LDA gives monoclinic SnGe3Se4 (Pm, monoclinic) (-1.2% [010] uniaxial strain) (remark: doubtful) a mean electron mass of 0.21 electron masses.